Calculated properties

C in Fd-3m, Li on C's site, charge +1, 2 unpaired electrons, Li relaxed off the site by r2SCAN -> Li–C distance for the 3 nearest C atoms among the neighbors of Li and of its initial site 1.73 Å, distance r(Li–C) to the 4th nearest C (counting atoms neighbouring Li or its site before relaxation) 2.17 Å
cubic Y2O3 in Ia-3, interstitial Au by DD-RSH-CAM (remark: a lower state may be missing; the carriers may be the host's own; a charge may not be stable; a further charge may be stable; this method missed its lab check) -> most positive thermodynamically stable charge state 5 e
subsurface interstitial H under the ferromagnetic Co(0001) surface, 2.1 H atoms/nm², most stable site 2.15 to 4.3 Å deep by RPBE on rescaled rev-vdW-DF2 geometries (remark: the same calculation in rev-vdW-DF2 missed its lab check on pure metals) -> incorporation energy of H with μ_H = ½ E(H2) (gas-phase molecule, negative if exothermic) 0.26 eV, energy relative to adsorbed H 0.65 eV
amorphous Si3N4 with 4.3×10¹⁴ cm⁻² NH2 and 4.3×10¹⁴ cm⁻² NH, reaction N-H* + TiCl4 → N-TiCl3* + HCl at a full inhibitor layer of acetic acid (bound by AcOH + NH2* → C2H3O2* + NH3; 4.3 per nm²), in-plane cell area 1.16 nm², pressure of the gas 10 Pa by transition-state theory on r2SCAN+rVV10 (remark: not checked against measurements; its edge-sharing tetrahedra may be unusually reactive; one patch of a glass that a learned potential made; the slab has a lower form; with estimated vibrations) -> Arrhenius parameter E_a for the rate constant from the adsorbed state at 250 °C 1.32 eV, log10 A (s⁻¹), reaction from the adsorbed state, 250 °C 13.1, log10 of the rate constant from the adsorbed state in s⁻¹ at 250 °C 0.3, common logarithm of the rate coefficient for the reverse process (per second) at 250 °C 9.0, decadic logarithm of the reaction probability per incident molecule at 250 °C -6.6
gas-phase reaction Si3H8 → SiH3SiHSiH3 + H by a collision-limit estimate on PBE0-D3(BJ) with Lindemann falloff (remark: not checked against measurements) -> log10 of the upper-bound first-order rate constant (s⁻¹) at 300 °C under 100 Pa of N2 -14.2
gas-phase dissociative ionization e⁻ + GaMe2(NMe2) → GaMe2⁺ + NMe2 + 2 e⁻ by CCSD(T)//ωB97X-D3(BJ) (remark: not checked against measurements) -> thermodynamic threshold energy at 0 K 9.53 eV
wurtzite ZnO, Au-on-Zn substitution (Au(Zn)), q = 0, S = 1/2, approximate Cs symmetry by PBEsol on HSE06 geometries -> total spin population on the Au atoms 0.34 electrons, total spin population on the O atoms 0.54 electrons, total spin population on the Zn atoms 0.13 electrons
aqueous cleavage of the Si-H bond of Si(OSiH3)(SiH3)(OH)-H (a cluster model of silicon with oxygen) by OH⁻, explicit solvation by 3 further H2O, 1 mol dm⁻³ etchant, by an associative mechanism by LC-ωPBE-D3(BJ)/SMD//B3LYP-D4 (remark: this method missed its lab check) -> Gibbs free energy barrier at 25 °C (largest rise from the reactants or any preceding minimum) 47.4 kJ mol⁻¹, log10 k (Eyring, per bond, k in s⁻¹, 25 °C, 1 M etchant) 4.5